Computed values

When IrNiAg5 in Cm is calculated with r2SCAN, the heat of formation is 0.30 eV per atom.
We ran r2SCAN+D3(BJ)-ATM on Si substituting for B (site 2 of 2) in CuB4O7 in Cmcm (1 in 16) and found that its net μ_spin per cell is 3 μB and its largest single-site spin moment (m_max) is 0.600 μB.
We ran AM05 on Pb substituting for Ga in LaGa2 in Fd-3m (6.25% Pb) and found that its density of states N(E) averaged over approximately EF ± 0.4 eV is 0.619 states/eV per atom.
When the Li5N4Re (010) surface in Pmmn (slab thickness = 6.7 Å) is calculated with r2SCAN (remark: doubtful: it includes the strain energy of another functional's geometry), the γ_surf is 1.05 J/m2.
We ran LDA on the Cu5Ta (110) surface in P4/mmm (slab thickness = 7.7 Å) and found that its density of states N(E) averaged over approximately EF ± 0.2 eV is 0.610 states/eV per atom.
When BaO2Zn in Cmcm is calculated with r2SCAN, the lattice constant a is 3.478 Å, the b is 11.98 Å and the lattice parameter c is 5.946 Å.
We ran PBEsol on titanium at the zirconium position (Ti_{Zr}) (next to 3 N) in CNZr3 in R3m (1 out of 21) and found that its energy of substitution is 0.14 eV.
We ran r2SCAN on Co substituting for Li (site 1 of 3) in Li7TaO6 in R3 (1 in 14) and found that its energy of substitution is 3.67 eV.
When AgPt2Te3 in P-3m1 is calculated with MACE-MPA-0 (machine-learned potential), the average volume per atom is 25.0 Å3/atom.
We ran MS1 on a neutral interstitial carbon atom (C_{i}) in Ca6NbO8 in I4/mmm (supercell size: 30 atoms, reference: pure elements) (remark: doubtful: it includes the strain energy of another functional's geometry) and found that its ΔEf is 1.07 eV.
We ran PET-OMat-S (machine-learned potential) on Au6In2Sn in C2/m and found that its lowest optical-branch frequency at the BZ center (negative for an imaginary mode) is 13.82 cm^-1.
We ran MACE-MPA-0 (machine-learned potential) on the Al2O6Sr3 (101) surface in I4/mmm (slab thickness = 11.0 Å) and found that its γ_surf is 0.84 J/m2.
We ran BEEF-vdW on a 2D slab of Cl6HgIr in C2 (layer number N = 1) (remark: doubtful: the average over energy may be far from the value at the Fermi level itself, and can even change the other way) and found that its density of states N(E) averaged over approximately EF ± 0.2 eV is 0.740 states/eV per atom.
When a (101)-oriented film of Rh2SnY3 (~10 Å thick, indexed on the ordered crystal's axes) is calculated with HSE06, the density of states N(E) averaged over approximately EF ± 0.2 eV is 0.421 states/eV per atom.
When the (100) surface of Y5Bi4Se in I4/m (4.8 Å film) is calculated with HSE06, the density of states N(E) averaged over approximately EF ± 0.2 eV is 0.458 states/eV per atom.
We ran r2SCAN on Ca4CoMnO12Ta2 in P-1 and found that its average distance d_avg from Co to the 6 nearest atoms is 2.065 Å.
We ran r2SCAN+SOC on a neutral missing calcium atom (v_{Ca}) (site 2 of 2) in As2Ca3P in P-62m (supercell size: 36 atoms, reference: pure elements) (remark: doubtful: it includes the strain energy of another functional's geometry) and found that its ΔEf is 4.34 eV.
When Cl2PtS2 in C2/m is calculated with SevenNet-l3i5+D3(BJ) (machine-learned potential) (remark: doubtful: it relaxed to a cell whose proportions differ from the given one's by over 8%), the average volume per atom is 20.8 Å3/atom.
When Al6AuBa in P4/mmm is calculated with HSE12s+SOC, the density of states N(E) averaged over approximately EF ± 0.4 eV is 0.229 states/eV per atom.
We ran PBEsol on FeIr6Ta in Pmma (remark: not the ground state) and found that its density of states N(E) averaged over approximately EF ± 0.4 eV is 0.787 states/eV per atom, its degree of spin polarisation around EF is 9.92 % and its largest single-site spin moment (m_max) is 2.801 μB.
We ran PET-OMat-S (machine-learned potential) on ruthenium at the gallium position (Ru_{Ga}) in Heusler Co2GaMn in Fm-3m (1 out of 8) and found that its energy of substitution is 1.85 eV.
We ran LDA on a (11-20) film of BaRhCu2 (about 8 Å thick (on the ordered crystal's own axes), with Ni for the outermost Cu) and found that its net magnetic moment μ is 0.04 μ_B/atom.
We ran r2SCAN on copper at the iron position (Cu_{Fe}) in Fe2Nb in Fd-3m (1 out of 16) and found that its density of states N(E) averaged over approximately EF ± 0.4 eV is 1.078 states/eV per atom, its degree of spin polarisation around EF is 20.18 % and its largest single-site spin moment (m_max) is 2.490 μB.
We ran EV93 on Co3Fe2Ni2Pt in Cmmm and found that its net magnetic moment μ is 1.56 μ_B/atom.